Computed values

r²SCAN+rVV10 gives orthorhombic CdBiSe2Br (Pnma) a distance to the next valence band of 0.00 eV. r²SCAN+rVV10 gives monoclinic NpSc2Rb2Se6 (C2/m) a mean electron effective mass of 4.70 m_e.